First-principles data

Q: What does DFT-PBEsol give for an ultrathin sheet of Sb2Se2Te (remark: doubtful)?
A: The electron affinity is 4.30 eV.

Q: What does DFT-r2SCAN give for an ultrathin sheet of PbBi2Te4?
A: The electron affinity is 4.33 eV.

Q: What does LAK give for a sheet of SnZnTe2 (remark: doubtful)?
A: The electron affinity is 4.53 eV.

Q: What does HSE06@PBE give for a sheet of MgPbO2 (+2% biaxial strain in its plane) (remark: doubtful)?
A: The electron affinity is 2.23 eV.

Q: What does DFT-PBEsol give for an ultrathin sheet of HfZrSeS3O2 (remark: doubtful)?
A: The electron affinity is 4.34 eV.

Q: What does DFT-PBEsol give for an ultrathin sheet of ordered GaTe0.5Se0.5 (+2% uniaxial strain in its plane, at right angles to a shortest lattice vector, other dimensions held) (remark: doubtful)?
A: The electron affinity is 4.32 eV.

Task: estimate the DFT-r2SCAN result for an ultrathin sheet of ordered W0.5Mo0.5Se2.
Answer: electron affinity 3.89 eV

Q: What does rev-vdW-DF2 give for an ultrathin sheet of TlI (+6% biaxial strain in its plane)?
A: The electron affinity is 2.89 eV.

Task: estimate the PBE+rVV10L result for an ultrathin sheet of BiInSe3 (+3% biaxial strain in its plane) (remark: doubtful).
Answer: electron affinity 5.06 eV

Task: estimate the DFT-PBE result for a sheet of MoSTe (remark: doubtful).
Answer: electron affinity 3.37 eV

Task: estimate the DFT-HSE06 result for a sheet of Bi3SbTe6.
Answer: electron affinity 4.19 eV

Q: What does WC give for an ultrathin sheet of BiCl3?
A: The electron affinity is 4.34 eV.

Task: estimate the DFT-r2SCAN result for a sheet of SnO.
Answer: electron affinity 2.35 eV

Q: What does PW91 give for an ultrathin sheet of ordered BiBr1.5I1.5 (remark: doubtful)?
A: The electron affinity is 4.14 eV.

Q: What does PW91 give for a sheet of GeSSe (on the lattice of SnSSe) (remark: doubtful)?
A: The electron affinity is 5.83 eV.

Task: estimate the PBEsol+U result for an ultrathin sheet of NiV2O6 (+0.5% biaxial strain in its plane).
Answer: electron affinity 4.47 eV

Task: estimate the DFT-HSE06 result for an ultrathin sheet of Sn2TiS6.
Answer: electron affinity 5.96 eV

Task: estimate the rSCAN result for an ultrathin sheet of GeGaSbTe4 (+2.4% biaxial strain in its plane) (remark: doubtful).
Answer: electron affinity 5.20 eV

Task: estimate the DFT-PBE result for an ultrathin sheet of WSTe (remark: doubtful).
Answer: electron affinity 2.97 eV

Q: What does DFT (LDA) give for an ultrathin sheet of InBr?
A: The electron affinity is 2.76 eV.

Q: What does DFT-r2SCAN give for an ultrathin sheet of PtSSe (+3% biaxial strain in its plane)?
A: The electron affinity is 4.63 eV.

Task: estimate the WC result for a sheet of HfSn2S4Se2 (remark: doubtful).
Answer: electron affinity 5.79 eV

Task: estimate the HSE06@PBE result for a sheet of GeS.
Answer: electron affinity 3.10 eV

Task: estimate the DFT-PBEsol result for an ultrathin sheet of MoSSe.
Answer: electron affinity 4.00 eV

Task: estimate the HSE06@PBE result for an ultrathin sheet of In2GaSb3Te9 (remark: doubtful: the step to a band edge, which was taken from another method's bands, may not hold here).
Answer: electron affinity 4.50 eV

Task: estimate the revPBE result for an ultrathin sheet of GeBi2Te4 (remark: doubtful).
Answer: electron affinity 4.25 eV

Q: What does DFT-HSE06 give for a sheet of BiSb3Se2Te4 (+1.6% uniaxial strain in its plane, at right angles to a shortest lattice vector, other dimensions held)?
A: The electron affinity is 4.35 eV.

Task: estimate the DFT-PBEsol result for an ultrathin sheet of AlIn4GaTe3Se3 (+1.5% biaxial strain in its plane) (remark: doubtful).
Answer: electron affinity 4.08 eV

Q: What does DFT-PBEsol give for an ultrathin sheet of MoS2 (-0.8% biaxial strain in its plane)?
A: The electron affinity is 4.04 eV.

Q: What does DFT-r2SCAN give for an ultrathin sheet of Ga6TeSe2S3 (-0.8% uniaxial strain along a shortest lattice vector) (remark: doubtful)?
A: The electron affinity is 3.88 eV.

Q: What does revPBE give for an ultrathin sheet of ordered W0.5Mo0.5SSe (remark: doubtful)?
A: The electron affinity is 3.59 eV.

Q: What does HSE06+D3(BJ) give for an ultrathin sheet of SrBi2Se4?
A: The electron affinity is 4.75 eV.